{"formula": "ThNi2Al3", "sg": "P6/mmm", "xc": "DFT (r2SCAN)", "atomic volume [A^3/atom]": 16.4}
{"formula": "ScNi5As", "sg": "P4/mmm", "xc": "DFT (r2SCAN)", "atomic volume [A^3/atom]": 12.7}